Calculated properties

| Formula | System | Functional | Remark | ¹⁷O quadrupole coupling constant (C_Q) [MHz] |
|---|---|---|---|---|
| InGaZnO<sub>4</sub> in the amorphous phase | O atom (bonded to 3 In and 1 Ga; to 2 In and 1 Ga without the defect; 3.98 Å from the defect) at an O vacancy (charge +2; the missing O was bonded to 1 Ga and 2 Zn; nearest metals Zn at 2.2 Å, Ga at 2.5 Å, Zn at 2.8 Å, Ga at 3.1 Å and Ga at 3.5 Å) | HSE06 on r²SCAN geometries | such values missed their lab check; a learned potential made the glass | 2.56 |